MgGe2Se2 (#164) / r2SCAN+rVV10 / formation energy: -0.68 eV/atom
vanadium molybdenum nitride (VMoN2) (#194) / r2SCAN / density: 7.88 g/cm³ / cohesive energy: 5.90 eV/atom / states at Fermi level: 0.271 per eV per atom
thallium barium scandium bromide (TlBaScBr6) (#4) / r2SCAN / density: 4.70 g/cm³ / energy above competing phases: -9 meV/atom / cohesive energy: 3.75 eV/atom
LaRh2Si2N (#139) / r2SCAN / volume: 15.8 Å³/atom
cesium rubidium palladium telluride (CsRbPd2Te4) (#13) / r2SCAN+rVV10 / formation energy: -0.70 eV/atom
Ge3Si (I-42d) / r2SCAN / volume: 22.1 Å³/atom
molybdenum aluminum boride (MoAl3B8) (#166) / time-dependent r2SCAN / main peak of electron energy loss by TDDFT: 22.9 eV
lithium indium boride (Li5InB4) (#10) / a calculation of the electrons' pair interaction (RPA screening on LDA's bands, with Morel-Anderson retardation) / Coulomb repulsion μ* for phonons of 25 meV: 0.11
RbSc2NTe2 (P4/mmm) / HSE06 / computed band gap: 1.04 eV
scandium iodide (ScI3) (#194) / r2SCAN+rVV10 / density: 3.95 g/cm³ / energy above competing phases: 143 meV/atom / cohesive energy: 3.44 eV/atom; vs measured: ScI3 (R-3): density = 4.7 g/cm³, cohesive energy = 3.23 eV per atom (heats of formation)
LiNO3·H2O (#1) / vdW-DF3-opt2 / energy above competing phases: 12 meV/atom
PdPtCuGa intermetallic (#129) / r2SCAN / phonon-limited resistivity at 300 K: 7.3 μΩ cm